Within r2SCAN + T-matrix and Boltzmann transport, La on Si's site in 3C-SiC [F-43m] (neutral, 1 unpaired electron, 1e20 defects/cm³, 300 K, relaxation-time approximation) (remark: this method missed its lab check; leaves out scattering by the defect's spin or reorientation; may not be converged in the phonon mesh) is found to have a frequency below which phonons contribute 50% of κL of 6.3 THz and a phonon MFP at 50% thermal conductivity accumulation of 88 nm. Within HSE06 (partly with r2SCAN force constants) + T-matrix and Boltzmann transport, interstitial Mg (Mg_{i}) in alpha-aluminium oxide [R-3c, No. 167] (BTE-RTA, T = 300 K, q = +2, n_def = 1e20 cm⁻³, carrier-phonon scattering not included) (remark: the same calculation in r2SCAN missed its lab check on dopants that give free carriers; the defect's scattering is probably a little low) is found to have a frequency below which phonons contribute 50% of κL of 4.1 THz and a phonon MFP at 50% thermal conductivity accumulation of 65 nm.